Simulation summary

[LDA on r2SCAN+rVV10 geometries] free-standing (100) slab of polar orthorhombic (Pca21) Hf₀.₅Zr₀.₅O₂ with 6 cation layers, polar axis c, Hf and Zr in alternate planes, 1×2 cell, bare, doped with 1 Y for Hf and 1 interstitial H per 51 Å² cell, dopants in the second cation layer at the face with the lower vacuum level before doping (remark: not checked against measurements; includes a move of the H to the surface): solution energy (taking up bixbyite Y2O3 and H2O and giving off monoclinic HfO2) = -1.172 eV per Y, change on doping in the vacuum-level step (face with the higher vacuum level before doping minus face with the lower vacuum level before doping) = 1.45 eV